r2SCAN-D4//ωB97X-D3(BJ) predicts that gaseous V(OH)(OEt)3 (name: triethoxo(hydroxo)vanadium) (remark: not checked against measurements) has an IE_v of 6.93 eV, an adiabatic ionization energy of 6.35 eV, a vertical first electron affinity of 0.19 eV, an adiabatic electron affinity (AEA) of 0.90 eV and a vertical detachment energy of the anion of 1.48 eV.
PBE0-D3(BJ)//ωB97X-D3(BJ) gives gaseous Co(MeCp)(chd) (name: (1,3-cyclohexadiene)(methylcyclopentadienyl)cobalt) (remark: not checked against measurements; the double hybrid and the other functionals disagree) an IE_v of 6.47 eV, an adiabatic ionization energy of 6.10 eV, an adiabatic electron affinity (AEA) of 0.03 eV and a vertical detachment energy of the anion of 0.38 eV.